Relaxed structures from a DFT study of Mo on Si's site at the Lomer edge dislocation in Si (Fd-3m)

They can include metastable forms and reference structures, such as a clean host or a free molecule. Learned potentials proposed many of the starting structures, and made any amorphous part.

The defect in the dipole's cell (MoSi559, net moment 2 μB), relaxed in r2SCAN:
560
Lattice="19.118 -19.3038 -1.9265 19.1181 19.3038 1.9234 0 0 15.3992" pbc="T T T"
Si 19.155 -17.242 -0.002
Si 21.187 -15.866 -0.002
Si 17.326 -15.846 -0.002
Si 15.88 -11.682 -0.001
Si 19.616 -11.742 -0.002
Si 23.463 -11.733 -0.002
Si 12.088 -11.607 -0.001
Si 25.446 -10.371 -0.002
Si 14.013 -10.328 -0.001
Si 17.772 -10.32 -0.001
Si 21.543 -10.348 -0.002
Si 8.274 -6.467 0
Si 12.115 -6.47 -0.001
Si 15.821 -6.319 -0.001
Si 19.536 -6.19 -0.001
Si 23.404 -6.162 -0.001
Si 27.357 -6.036 -0.002
Si 31.28 -6.038 -0.003
Si 10.195 -5.234 -0.001
Si 6.493 -5.016 0
Si 13.9 -5.022 -0.001
Si 17.577 -4.822 -0.001
Si 21.404 -4.801 0
Si 25.3 -4.735 0
Si 33.34 -4.742 -0.003
Si 29.32 -4.574 -0.003
Si 9.009 -1.238 -0.001
Si 11.393 -1.24 0
Si 5.41 -0.76 0.001
Si 14.995 -0.762 0
Si 1.537 -0.704 0.001
Si 18.881 -0.701 0.003
Si 35.903 -0.664 -0.002
Si 22.781 -0.642 0.014
Si 31.983 -0.564 -0.013
Si 26.745 -0.516 -0.006
Si 18.843 -18.591 1.924
Si 17.55 -14.49 1.92
Si 21.379 -14.495 1.922
Si 19.51 -13.112 1.921
Si 23.386 -13.137 1.922
Si 15.796 -12.997 1.92
Si 10.191 -9.012 1.921
Si 14.031 -9.032 1.918
Si 17.778 -8.983 1.923
Si 21.549 -8.955 1.922
Si 25.449 -8.934 1.922
Si 29.315 -8.929 1.923
Si 8.262 -7.742 1.924
Si 12.122 -7.747 1.922
Si 15.878 -7.639 1.922
Si 19.625 -7.56 1.923
Si 23.47 -7.568 1.922
Si 27.378 -7.485 1.923
Si 10.198 -3.988 1.924
Si 6.587 -3.715 1.924
Si 13.812 -3.719 1.923
Si 17.398 -3.461 1.923
Si 21.235 -3.426 1.923
Si 25.189 -3.331 1.923
Si 33.469 -3.346 1.923
Si 29.337 -3.113 1.923
Si 8.511 -2.472 1.924
Si 11.889 -2.475 1.924
Si 4.988 -2.094 1.925
Si 15.412 -2.098 1.923
Si 19.212 -2.054 1.923
Si 23.087 -2.015 1.923
Si 35.57 -2.018 1.922
Si 27.096 -1.885 1.923
Si 31.579 -1.896 1.923
Mo 26.892 1.82 1.922
Si 7.935 1.899 1.924
Si 12.465 1.896 1.924
Si 3.919 2.026 1.925
Si 16.488 2.026 1.924
Si 20.392 2.072 1.924
Si 34.427 2.107 1.922
Si 24.213 2.158 1.924
Si 30.842 2.504 1.923
Si 10.198 3.111 1.924
Si 6.034 3.344 1.924
Si 14.365 3.342 1.925
Si 18.336 3.443 1.924
Si 22.198 3.513 1.924
Si 28.757 3.528 1.922
Si 32.804 3.724 1.922
Si 25.774 3.94 1.923
Si 8.256 7.482 1.924
Si 12.133 7.481 1.924
Si 16.041 7.57 1.924
Si 19.881 7.572 1.924
Si 23.604 7.646 1.923
Si 27.371 7.744 1.923
Si 10.195 8.924 1.924
Si 14.059 8.933 1.924
Si 17.955 8.961 1.924
Si 21.717 9.003 1.923
Si 25.457 9.018 1.923
Si 29.303 9.006 1.923
Si 23.682 13.002 1.923
Si 16.114 13.137 1.924
Si 19.975 13.117 1.924
Si 18.111 14.503 1.923
Si 21.928 14.494 1.923
Si 29.186 5.044 3.712
Si 19.191 -17.246 3.848
Si 21.209 -15.865 3.848
Si 17.379 -15.843 3.848
Si 15.877 -11.684 3.843
Si 19.615 -11.742 3.845
Si 23.462 -11.734 3.846
Si 12.066 -11.632 3.797
Si 25.446 -10.371 3.847
Si 13.997 -10.346 3.822
Si 17.769 -10.321 3.846
Si 21.542 -10.348 3.846
Si 8.275 -6.468 3.849
Si 12.116 -6.471 3.846
Si 15.821 -6.319 3.845
Si 19.536 -6.19 3.846
Si 23.404 -6.162 3.846
Si 27.358 -6.036 3.847
Si 31.28 -6.038 3.848
Si 10.197 -5.235 3.848
Si 6.494 -5.016 3.849
Si 13.9 -5.023 3.847
Si 17.577 -4.823 3.846
Si 21.404 -4.801 3.846
Si 25.3 -4.735 3.845
Si 33.34 -4.741 3.849
Si 29.32 -4.574 3.848
Si 9.009 -1.238 3.849
Si 11.393 -1.241 3.849
Si 5.41 -0.76 3.849
Si 14.995 -0.762 3.847
Si 1.537 -0.704 3.849
Si 18.879 -0.703 3.845
Si 35.903 -0.664 3.846
Si 22.781 -0.642 3.833
Si 7.546 0.547 3.849
Si 12.855 0.545 3.849
Si 3.6 0.671 3.85
Si 16.807 0.67 3.848
Si 20.7 0.717 3.845
Si 34.09 0.76 3.849
Si 10.195 4.572 3.849
Si 6.163 4.742 3.849
Si 14.225 4.739 3.849
Si 18.121 4.81 3.848
Si 32.982 5.02 3.84
Si 8.229 6.034 3.849
Si 12.159 6.033 3.849
Si 16.116 6.167 3.849
Si 19.977 6.204 3.848
Si 31.109 6.35 3.794
Si 25.456 10.301 3.848
Si 14.06 10.368 3.849
Si 17.957 10.351 3.85
Si 16.038 11.735 3.849
Si 23.614 11.69 3.849
Si 12.133 11.819 3.849
Si 19.876 11.752 3.849
Si 22.119 15.849 3.849
Si 18.292 15.872 3.849
Si 20.309 17.255 3.848
Si 10.195 -10.286 3.85
Si 31.982 -0.564 3.858
Si 26.744 -0.516 3.852
Si 24.607 0.799 3.853
Si 30.567 1.242 3.863
Si 28.223 1.269 3.904
Si 21.937 4.837 3.862
Si 25.579 5.104 3.899
Si 23.65 6.364 3.869
Si 27.409 6.478 3.856
Si 21.721 10.335 3.85
Si 18.845 -18.589 5.774
Si 17.572 -14.485 5.772
Si 21.389 -14.494 5.772
Si 19.524 -13.107 5.772
Si 23.392 -13.135 5.772
Si 15.822 -12.988 5.775
Si 10.198 -9.007 5.774
Si 14.024 -9.044 5.752
Si 17.778 -8.984 5.77
Si 21.548 -8.955 5.77
Si 25.449 -8.935 5.772
Si 29.314 -8.93 5.772
Si 8.266 -7.742 5.774
Si 12.127 -7.744 5.773
Si 15.872 -7.646 5.762
Si 19.625 -7.56 5.77
Si 23.469 -7.569 5.77
Si 27.378 -7.486 5.772
Si 10.198 -3.99 5.774
Si 6.587 -3.715 5.774
Si 13.812 -3.72 5.772
Si 17.395 -3.465 5.772
Si 21.233 -3.421 5.766
Si 25.177 -3.338 5.771
Si 33.467 -3.347 5.777
Si 29.323 -3.115 5.775
Si 8.511 -2.473 5.773
Si 11.888 -2.476 5.774
Si 4.988 -2.093 5.774
Si 15.411 -2.098 5.772
Si 19.207 -2.054 5.771
Si 23.083 -2.005 5.765
Si 35.567 -2.015 5.772
Si 27.074 -1.892 5.782
Si 31.573 -1.904 5.78
Si 7.939 1.898 5.774
Si 12.456 1.895 5.773
Si 3.934 2.025 5.774
Si 16.462 2.021 5.773
Si 20.323 2.055 5.772
Si 24.124 2.113 5.779
Si 34.511 2.1 5.772
Si 27.622 2.458 5.812
Si 31.002 2.494 5.783
Si 10.196 3.11 5.773
Si 6.041 3.344 5.774
Si 14.352 3.341 5.774
Si 18.302 3.438 5.773
Si 22.128 3.465 5.776
Si 25.717 3.734 5.775
Si 32.923 3.732 5.775
Si 29.293 3.992 5.755
Si 8.256 7.482 5.774
Si 12.133 7.481 5.774
Si 16.041 7.57 5.774
Si 19.882 7.57 5.776
Si 23.6 7.658 5.794
Si 27.388 7.756 5.777
Si 10.195 8.924 5.774
Si 14.059 8.933 5.774
Si 17.956 8.959 5.774
Si 21.712 9.009 5.782
Si 25.461 9.017 5.772
Si 23.682 13.002 5.773
Si 16.114 13.137 5.775
Si 19.975 13.117 5.775
Si 18.111 14.503 5.774
Si 21.929 14.494 5.774
Si 19.194 -17.246 7.698
Si 21.211 -15.864 7.698
Si 17.384 -15.84 7.698
Si 15.891 -11.675 7.699
Si 19.623 -11.739 7.698
Si 23.466 -11.732 7.697
Si 12.116 -11.564 7.699
Si 25.448 -10.37 7.697
Si 10.195 -10.286 7.699
Si 14.038 -10.3 7.699
Si 17.781 -10.314 7.699
Si 21.548 -10.345 7.697
Si 8.277 -6.467 7.699
Si 12.121 -6.47 7.698
Si 15.812 -6.335 7.697
Si 19.534 -6.191 7.694
Si 23.398 -6.166 7.695
Si 27.354 -6.04 7.698
Si 31.278 -6.04 7.698
Si 10.199 -5.236 7.699
Si 6.495 -5.016 7.699
Si 13.902 -5.021 7.698
Si 17.569 -4.832 7.696
Si 21.401 -4.798 7.693
Si 25.294 -4.743 7.696
Si 33.34 -4.744 7.7
Si 29.316 -4.578 7.698
Si 9.007 -1.24 7.699
Si 11.39 -1.243 7.699
Si 5.411 -0.761 7.699
Si 14.984 -0.766 7.698
Si 1.538 -0.704 7.699
Si 18.856 -0.711 7.698
Si 22.735 -0.662 7.697
Si 35.9 -0.663 7.697
Si 26.671 -0.547 7.706
Si 31.961 -0.543 7.698
Si 7.547 0.547 7.699
Si 12.848 0.545 7.699
Si 3.602 0.672 7.699
Si 16.792 0.668 7.698
Si 20.666 0.71 7.698
Si 24.542 0.77 7.7
Si 34.093 0.769 7.698
Si 28.126 1.237 7.723
Si 30.504 1.247 7.7
Si 10.196 4.571 7.699
Si 6.167 4.742 7.699
Si 14.224 4.739 7.699
Si 18.119 4.808 7.698
Si 21.933 4.822 7.7
Si 25.609 5.035 7.699
Si 33.014 5.03 7.699
Si 29.303 5.23 7.691
Si 8.232 6.034 7.699
Si 12.159 6.033 7.699
Si 16.115 6.167 7.699
Si 19.98 6.2 7.699
Si 23.68 6.32 7.7
Si 27.394 6.48 7.699
Si 31.219 6.466 7.692
Si 21.719 10.338 7.705
Si 25.46 10.301 7.697
Si 14.06 10.367 7.699
Si 17.958 10.35 7.7
Si 16.039 11.734 7.7
Si 23.616 11.689 7.698
Si 12.133 11.817 7.699
Si 19.874 11.754 7.702
Si 18.29 15.875 7.698
Si 22.118 15.851 7.698
Si 20.307 17.257 7.698
Si 18.845 -18.589 9.623
Si 17.572 -14.485 9.624
Si 21.39 -14.494 9.623
Si 19.525 -13.106 9.623
Si 23.392 -13.135 9.622
Si 15.822 -12.988 9.622
Si 10.198 -9.006 9.623
Si 14.026 -9.042 9.645
Si 17.78 -8.98 9.626
Si 21.548 -8.954 9.623
Si 25.447 -8.935 9.623
Si 29.314 -8.931 9.622
Si 8.266 -7.742 9.625
Si 12.128 -7.743 9.624
Si 15.873 -7.644 9.634
Si 19.627 -7.555 9.624
Si 23.468 -7.568 9.623
Si 27.377 -7.488 9.623
Si 10.197 -3.99 9.624
Si 6.586 -3.715 9.624
Si 13.809 -3.722 9.624
Si 17.389 -3.468 9.621
Si 21.222 -3.433 9.622
Si 25.166 -3.348 9.622
Si 33.464 -3.343 9.622
Si 29.319 -3.116 9.622
Si 8.51 -2.473 9.623
Si 11.887 -2.477 9.624
Si 4.987 -2.094 9.624
Si 15.407 -2.099 9.623
Si 19.2 -2.059 9.622
Si 23.064 -2.018 9.622
Si 35.567 -2.016 9.622
Si 27.063 -1.909 9.622
Si 31.569 -1.894 9.622
Si 7.939 1.898 9.624
Si 12.454 1.895 9.624
Si 3.935 2.025 9.624
Si 16.457 2.021 9.623
Si 20.315 2.054 9.623
Si 24.111 2.106 9.623
Si 34.515 2.103 9.622
Si 27.616 2.48 9.622
Si 30.999 2.48 9.622
Si 10.196 3.11 9.624
Si 6.042 3.345 9.624
Si 14.349 3.341 9.624
Si 18.297 3.437 9.623
Si 22.122 3.463 9.623
Si 25.701 3.733 9.622
Si 32.919 3.727 9.622
Si 29.305 3.99 9.622
Si 8.257 7.482 9.624
Si 12.134 7.481 9.624
Si 16.042 7.569 9.624
Si 19.883 7.567 9.623
Si 23.613 7.633 9.623
Si 27.382 7.755 9.623
Si 10.196 8.924 9.624
Si 14.06 8.932 9.624
Si 17.958 8.958 9.624
Si 21.723 8.994 9.623
Si 25.459 9.017 9.623
Si 23.684 13.002 9.622
Si 16.114 13.136 9.625
Si 19.973 13.122 9.623
Si 18.109 14.506 9.624
Si 21.929 14.494 9.623
Si 19.192 -17.246 11.548
Si 21.209 -15.865 11.548
Si 17.379 -15.843 11.548
Si 23.462 -11.733 11.548
Si 25.445 -10.371 11.548
Si 10.195 -10.286 11.547
Si 21.542 -10.347 11.549
Si 8.275 -6.467 11.55
Si 23.4 -6.165 11.55
Si 27.355 -6.039 11.546
Si 31.279 -6.039 11.547
Si 10.196 -5.234 11.55
Si 6.493 -5.016 11.549
Si 25.295 -4.742 11.549
Si 33.34 -4.744 11.545
Si 29.316 -4.578 11.546
Si 9.007 -1.24 11.548
Si 11.39 -1.243 11.549
Si 5.411 -0.761 11.549
Si 14.984 -0.765 11.548
Si 1.538 -0.705 11.549
Si 18.856 -0.712 11.548
Si 22.735 -0.663 11.549
Si 35.9 -0.663 11.547
Si 26.671 -0.547 11.539
Si 31.961 -0.543 11.546
Si 7.547 0.547 11.549
Si 12.848 0.545 11.549
Si 3.602 0.672 11.549
Si 16.792 0.668 11.548
Si 20.666 0.71 11.548
Si 24.542 0.77 11.546
Si 34.093 0.769 11.546
Si 28.126 1.237 11.52
Si 30.504 1.247 11.545
Si 10.196 4.571 11.549
Si 6.167 4.742 11.549
Si 14.224 4.739 11.549
Si 18.119 4.808 11.549
Si 21.933 4.822 11.547
Si 25.609 5.035 11.546
Si 33.014 5.03 11.545
Si 8.231 6.034 11.549
Si 12.159 6.033 11.549
Si 16.115 6.167 11.549
Si 19.98 6.199 11.548
Si 23.68 6.32 11.546
Si 27.394 6.48 11.546
Si 17.958 10.349 11.548
Si 21.719 10.339 11.541
Si 25.46 10.301 11.548
Si 14.06 10.367 11.549
Si 16.04 11.732 11.549
Si 23.616 11.69 11.547
Si 12.133 11.816 11.549
Si 19.874 11.754 11.545
Si 18.29 15.874 11.549
Si 22.118 15.85 11.548
Si 20.307 17.256 11.548
Si 15.877 -11.683 11.553
Si 19.615 -11.741 11.55
Si 12.067 -11.632 11.6
Si 13.998 -10.345 11.574
Si 17.77 -10.319 11.55
Si 12.116 -6.471 11.551
Si 15.822 -6.318 11.553
Si 19.536 -6.188 11.552
Si 13.9 -5.022 11.551
Si 17.577 -4.82 11.551
Si 21.403 -4.797 11.553
Si 29.303 5.23 11.553
Si 31.219 6.466 11.552
Si 27.622 2.458 13.432
Si 18.843 -18.591 13.473
Si 17.55 -14.489 13.476
Si 21.379 -14.495 13.473
Si 19.51 -13.111 13.474
Si 23.385 -13.137 13.473
Si 15.796 -12.996 13.476
Si 10.191 -9.012 13.477
Si 14.031 -9.031 13.479
Si 17.778 -8.983 13.474
Si 21.548 -8.955 13.474
Si 25.449 -8.935 13.473
Si 29.314 -8.929 13.472
Si 8.262 -7.742 13.475
Si 12.122 -7.747 13.475
Si 15.878 -7.638 13.476
Si 19.625 -7.56 13.474
Si 23.469 -7.568 13.474
Si 27.378 -7.485 13.472
Si 10.197 -3.988 13.474
Si 6.586 -3.715 13.474
Si 13.811 -3.718 13.475
Si 17.397 -3.459 13.476
Si 21.234 -3.42 13.48
Si 25.178 -3.338 13.474
Si 33.467 -3.348 13.468
Si 29.324 -3.115 13.469
Si 8.51 -2.472 13.474
Si 11.888 -2.475 13.475
Si 4.987 -2.093 13.475
Si 15.411 -2.097 13.474
Si 19.209 -2.05 13.476
Si 23.084 -2.004 13.481
Si 35.567 -2.016 13.471
Si 27.075 -1.892 13.463
Si 31.573 -1.904 13.464
Si 7.939 1.898 13.474
Si 12.456 1.895 13.474
Si 3.934 2.025 13.474
Si 16.462 2.022 13.474
Si 20.322 2.055 13.474
Si 24.124 2.113 13.468
Si 34.512 2.1 13.471
Si 31.002 2.494 13.462
Si 10.196 3.11 13.474
Si 6.041 3.344 13.474
Si 14.352 3.341 13.474
Si 18.303 3.438 13.475
Si 22.128 3.465 13.471
Si 25.717 3.734 13.469
Si 32.923 3.732 13.469
Si 29.293 3.992 13.49
Si 8.256 7.482 13.474
Si 12.133 7.481 13.474
Si 16.041 7.569 13.474
Si 19.882 7.569 13.471
Si 23.6 7.658 13.452
Si 27.388 7.757 13.468
Si 10.195 8.923 13.474
Si 14.059 8.932 13.474
Si 17.957 8.959 13.474
Si 21.712 9.009 13.464
Si 25.461 9.017 13.473
Si 23.682 13.003 13.472
Si 16.114 13.135 13.472
Si 19.975 13.117 13.472
Si 18.111 14.503 13.473
Si 21.928 14.495 13.473
Si 28.224 1.269 15.339
Si 25.578 5.104 15.346
Si 7.546 0.548 15.399
Si 12.855 0.546 15.399
Si 3.6 0.671 15.399
Si 16.807 0.67 15.399
Si 20.701 0.719 15.401
Si 24.608 0.799 15.394
Si 34.091 0.76 15.393
Si 30.568 1.242 15.381
Si 10.195 4.572 15.399
Si 6.163 4.742 15.399
Si 14.225 4.739 15.399
Si 18.121 4.809 15.399
Si 21.936 4.836 15.385
Si 32.982 5.021 15.404
Si 8.229 6.034 15.399
Si 12.159 6.033 15.399
Si 16.115 6.167 15.399
Si 19.977 6.204 15.399
Si 23.65 6.363 15.376
Si 31.109 6.351 15.449
Si 27.409 6.479 15.389
Si 21.721 10.335 15.395
Si 25.456 10.301 15.397
Si 14.06 10.368 15.398
Si 17.957 10.351 15.398
Si 16.039 11.735 15.398
Si 23.614 11.69 15.397
Si 12.133 11.817 15.398
Si 19.876 11.751 15.397
Si 18.29 15.873 15.398
Si 22.117 15.85 15.398
Si 20.307 17.256 15.398
Si 29.186 5.044 15.532
